Q: What does PBEsol on rescaled r2SCAN geometries give for cleavage through a sheet of In on Al sites in the (111) plane of aluminium (Fm-3m, #225) (3.63 In atoms/nm² (1 per 4 primitive surface cells), charge-neutral supercell, cleaved between atomic layers 2.30 Å apart) (remark: the same calculation in r2SCAN missed its lab check)?
A: The relaxed ΔW_sep per In atom (bulk-to-surface E_seg, negative if embrittling) is -0.76 eV and the relative change in relaxed W_sep vs. the pure crystal is -22.3 %.

Task: estimate the RPBE on rescaled r2SCAN geometries result for cleavage through a sheet of In on Au sites in the (111) plane of gold (Fm-3m, #225) (3.39 In atoms/nm² (1 per 4 primitive surface cells), charge-neutral supercell, cleaved between atomic layers 2.38 Å apart) (remark: the same calculation in r2SCAN missed its lab check).
Answer: relaxed ΔW_sep per In atom (bulk-to-surface E_seg, negative if embrittling) -0.47 eV and relative change in relaxed W_sep vs. the pure crystal -22.7 %

Task: estimate the r2SCAN meta-GGA result for cleavage through a sheet of In on Al sites in the (10-10) plane of aluminium nitride (P6_3mc, #186) (B4 structure, planar density of indium atoms 1.62/nm², equivalent to 1 in 4 primitive cells of the plane, zero net cell charge, atomic layers 1.79 Å apart at the cleavage plane, each half ending in Al and N) (remark: not checked against measurements; may depend on the slab's thickness).
Answer: relaxed ΔW_sep per In atom (bulk-to-surface E_seg, negative if embrittling) -0.66 eV, relative change in relaxed W_sep vs. the pure crystal -3.5 % and relaxed W_sep (total for the two surfaces) 4.67 J m-2